Calculated properties

When the reaction HfCpCl* → HfCl* + (Cp)* on Hf/N-terminated HfN(100) is calculated with rev-vdW-DF2 (remark: this method missed its lab check; only an estimate, as no saddle converged), the ETS − EIS, with the adsorbed reactant as initial state is 2.00 eV.